| Crystal | System | Method | Zero-point correction to the adsorption energy before reaction [eV] | Zero-point correction to the reaction energy (from the separated reactants to the product) [eV] |
|---|---|---|---|---|
| m-HfO$_2$($\bar{1}$11) (clean) | reaction MoO2Cl2 → MoO2Cl* + Cl* (dissociative adsorption), surface cell area 1.31 nm² | r²SCAN+rVV10 | 0.05 | 0.04 |